DFT results

r²SCAN gives Ga2Mg3Bi3 [Fmmm] (remark: doubtful: the cell and its end members may not have kept one structure) a mixing energy relative to GaBi3 and GaMg3 in the Pm-3m structure of -58.88 meV/atom. AM05 predicts that Ga2Mg5Bi [No. 139] (remark: doubtful: it includes the strain energy of another functional's geometry) has a mixing energy relative to GaBi3 and GaMg3 in the Pm-3m structure of -48.18 meV/atom.